DFT results

Ti3Rh2In3 in P-62m, dilute Ir solute by DFT-r2SCAN (remark: it replaces Rh; with a chemical potential of -1.35 eV for the replaced atom) → solution energy relative to the elemental solute -1.61 eV
SrMo6S8 in R-3, dilute Cu solute by DFT-r2SCAN (remark: it replaces Sr) → heat of solution ΔH_sol at the solubility limit 1.16 eV, ΔV on adding the solute -3.1 Å³ per solute atom
cubic O3Y2, Zr_Y-Ge_Y by DFT-HSE06 → net magnetic moment of the defect with charge +2 0 Bohr magnetons, net magnetic moment of the defect with charge 0 0 Bohr magnetons, net magnetic moment of the defect with charge -1 1 Bohr magnetons, net magnetic moment of the defect with charge -2 0 Bohr magnetons
ordered Hf0.5Ti0.5O2 in P-1, V_Ti by r2SCAN with HSE06 band edges → unpaired electron number in the q = +1 state 1, unpaired electron number in the q = -1 state 1, unpaired electron number in the q = -2 state 0.00, unpaired electron number in the q = -4 state 0.00